First-principles data

compound & case & theory & remark & result \\
\hline
amorphous In-Zn oxide (In:Zn = 2:1) & In atom (neighbours O at 2.08, 2.08, 2.09 and 2.16 Å; nearest metal In at 3.17 Å; 2.12 Å from the defect) at an O vacancy (charge +1; the missing O was bonded to 3 In; nearest metals In at 1.9 Å, In at 2.1 Å, In at 2.2 Å, Zn at 3.5 Å and Zn at 3.6 Å) & LAK on r²SCAN geometries & not checked against measurements; a learned potential made the glass; the structure isn't a minimum in HSE06; it may ionize in a larger cell; the isotropic part lacks core polarization; this form is never the stable one in HSE06 & isotropic hyperfine interaction with the indium-115 nucleus 441 MHz; principal value of A(¹¹⁵In) with the smallest magnitude 422 MHz; ¹¹⁵In hyperfine coupling tensor principal component (intermediate in magnitude) 423 MHz; largest-magnitude principal value of the ¹¹⁵In hyperfine tensor 479 MHz \\
the reaction Al(CH3)2* + RhF6* → Al(CH3)2F* + RhF5* on Rh(111) & - & rev-vdW-DF2 & the saddle is only one stage's, and another may be higher; DFT didn't follow the whole path & r(Rh···F) of the scissile bond in the transition structure 2.07 Å; Al-F bond length in the transition state (forming bond) 3.08 Å; TS imaginary mode frequency with a frozen slab (absolute value) 75 cm-1; total net Bader charge of the adsorbed species in the TS geometry -0.67 e; ΔZPE‡ (forward) -0.04 eV \\
hydroxylated monoclinic HfO2(-111), with 2.3 terminal OH and 2.3 bridging OH per nm² & surface Hf atom (bonded to 7 O; 1.9 Å below the adsorbate-free surface's top heavy atom) beside reacted F2 (split into 2 × F (on Hf)), coverage 0.76 per nm² & r²SCAN+rVV10 & other products may be lower & min. Hf-O bond distance 1.98 Å; longest Hf–O bond length 2.29 Å \\
the reaction CH2CH* → C2H2* + H* on Si-terminated CoSi2(111) & - & harmonic transition-state theory on optB88-vdW//rev-vdW-DF2 & the same calculation in rev-vdW-DF2 missed its lab check on barriers & lg(k$_{fwd}$/s⁻¹) at 200 °C 2.9; lg(k$_{fwd}$/s⁻¹) at 300 °C 4.7; lg(k$_{fwd}$/s⁻¹) at 400 °C 6.0; base-10 logarithm of the per-site reverse rate constant in s⁻¹ at 300 °C and unit coverages 3.3 \\